Crystal & Symmetry & Functional & Remark & Mixing enthalpy with respect to P2/m Na$_2$YBiSe$_4$ and P2/m Na$_2$YBiTe$_4$ [meV atom⁻¹] \\
\hline
BiNa$_2$Se$_2$Te$_2$Y & P2/m & DFT-LDA & doubtful: it includes the strain energy of another functional's geometry & 16.91 \\